First-principles data

We ran HSE06 on CaRu$_{2}$S$_{5}$O (Cm, #8) and found that its calculated energy gap is 0.00 eV.
When Zn$_{7}$S$_{3}$Te$_{4}$ (Imm2, #44) (shear strain of +3% between the [001] and [100] directions) is calculated with HSE06, the calculated energy gap is 1.54 eV.
When Fe$_{2}$Pd$_{3}$Cu (P4/mmm, #123) is calculated with HSE06, the calculated energy gap is 0.00 eV.
When YIn$_{4}$N$_{5}$ (I$\bar{4}$m2, #119) is calculated with r2SCAN, the calculated energy gap is 0.32 eV.